RPBE//rev-vdW-DF2 predicts that C2H5 on chd-precovered Ru(0001) (1.9 chd/nm²) (1.59 nm² cell, chd: 1,3-cyclohexadiene) (remark: the same calculation in rev-vdW-DF2 missed its lab check on clean surfaces) has a formation energy relative to CH4(g) and H2(g) of 1.96 eV. DFT-HSE06 predicts that interstitial O near the interfaces of HfO2 on an interfacial SiO2 layer on Si(001) (0.9 Å into the amorphous HfO2 from interface 2, the first interface of SiO2 with HfO2, bonded to 1 Hf + 1 O + 1 Si at charge 0, bonded to 1 Hf + 2 Si at charge -2, Fermi level at the VBM of Si, against O2 molecules) (remark: one site in one model; includes a wider rearrangement of the stack; not converged with the cell's size; not checked against measurements) has a ΔHf (q = 0) of 1.00 eV. rev-vdW-DF2 gives a SiH2Cl adsorbate on Si-terminated NiSi2(111) bearing 15.6 Ni atoms nm⁻² (1.15 nm² cell) (remark: this method missed its lab check on clean surfaces) a formation energy w.r.t. SiH4(g) + HCl(g) + H2(g) of -2.61 eV and a ΔE_ads relative to the clean surface (positive = weaker adsorption) of -1.10 eV. RPBE//rev-vdW-DF2 predicts that CCHCHCHC adsorbed on Al-terminated D023-ZrAl3(110) (remark: the same calculation in rev-vdW-DF2 missed its lab check) has a formation energy relative to CH4(g) and H2(g) of 7.76 eV.